At the WC level, Ni3Cu3In2 (space group R3m) (at 3 GPa) shows an electronic density of states near the Fermi level (within about 0.2 eV) of 0.529 states/eV per atom.
According to optB88-vdW, Zn2SrN2 (space group P2/m) (-1.6% uniaxial strain along [100]) has an electronic density of states near the Fermi level (within about 0.2 eV) of 0.211 states/eV per atom, a strain energy Es of 1.156 meV/atom and a uniaxial stress (tension positive) of -1.515 GPa.
At the PBEsol level, ordered Hf0.75Zr0.25C (space group R-3m) shows an electronic density of states near the Fermi level (within about 0.2 eV) of 0.146 states/eV per atom.
According to PBEsol, IrCoAl2 (space group P4/mmm) (+2.4% uniaxial strain along [100], other dimensions held) has an electronic density of states near the Fermi level (within about 0.2 eV) of 0.309 states/eV per atom, a mean magnitude of the group velocity on the Fermi surface of 4.098 10⁵ m/s, a spin polarisation in the vicinity of the Fermi level of 16.16 %, a largest single-site spin moment (m_max) of 0.286 Bohr magnetons, a strain energy Es of 7.516 meV/atom and a uniaxial stress (tension positive) of 7.944 GPa.
At the PBEsol+D3(BJ) level, Se (space group C2/m) (at 3 GPa) (remark: doubtful) shows an electronic density of states near the Fermi level (within about 0.2 eV) of 0.133 states/eV per atom.
At the MS2 level, AlHfC2 (space group R-3m) shows an electronic density of states near the Fermi level (within about 0.2 eV) of 0.515 states/eV per atom and a mean magnitude of the group velocity on the Fermi surface of 4.619 10⁵ m/s.
At the PBEsol level, CaCu5-type lanthanum pentanickel (-0.8% biaxial strain in the (0001) plane) shows an electronic density of states near the Fermi level (within about 0.2 eV) of 0.973 states/eV per atom, a spin polarisation in the vicinity of the Fermi level of -29.55 %, a largest single-site spin moment (m_max) of 0.359 Bohr magnetons, a strain energy Es of 1.737 meV/atom and an avg. in-plane stress (+ = tension) of -2.393 GPa.
According to PBEsol, Ta5NbN3 (space group Cm) (+2% biaxial strain in the (001) plane) has an electronic density of states near the Fermi level (within about 0.2 eV) of 0.378 states/eV per atom.
According to PBE, NiCo3Ge4 (space group R3) (-1.6% biaxial strain in the (0001) plane) (remark: doubtful: the k-mesh, or the interpolation on it, may be too coarse) has an electronic density of states near the Fermi level (within about 0.2 eV) of 0.437 states/eV per atom.
According to r2SCAN, Mo2TiSi2C5 (space group R3m) (+1.5% uniaxial strain along [1-100]) has an electronic density of states near the Fermi level (within about 0.2 eV) of 0.406 states/eV per atom.
At the PBEsol level, TiMoGe2Si2 (space group C2) shows an electronic density of states near the Fermi level (within about 0.2 eV) of 0.457 states/eV per atom.
At the PBE level, Zn6VTi (space group P4/mmm) (+1.5% uniaxial strain along [110], other dimensions held) shows an electronic density of states near the Fermi level (within about 0.2 eV) of 0.680 states/eV per atom, a strain energy Es of 1.914 meV/atom and a uniaxial stress (tension positive) of 2.734 GPa.
According to PBEsol+D3(BJ), fluorite-type LuH2 (space group Fm-3m) has an electronic density of states near the Fermi level (within about 0.2 eV) of 0.187 states/eV per atom and a mean magnitude of the group velocity on the Fermi surface of 7.319 10⁵ m/s.
At the PBEsol level, PtIn4 (space group Im-3m) (remark: doubtful) shows an electronic density of states near the Fermi level (within about 0.2 eV) of 0.541 states/eV per atom.
According to LDA, Al2Nb3HfC2 (space group P3m1) has an electronic density of states near the Fermi level (within about 0.2 eV) of 0.372 states/eV per atom.
At the PBEsol level, HfTiCN (space group R3m) shows an electronic density of states near the Fermi level (within about 0.2 eV) of 0.295 states/eV per atom and a mean magnitude of the group velocity on the Fermi surface of 6.683 10⁵ m/s.